According to r2SCAN, a (1 1 2)-oriented CuAu-ordered copper aluminum disulfide surface (CuAlS2-terminated, with CuAlS2 beneath) has a lowest empty surface level below the bottom of the conduction band of 0.26 eV and an isotropic part of the surface stress tensor (positive for tension) of 0.4 N/m.
According to r2SCAN with HSE06 band edges, La_Ca in CaAl2SiO6 (Cc) (growth conditions most conducive to defect formation) has a formation energy for EF in the middle of the band gap of -0.42 eV.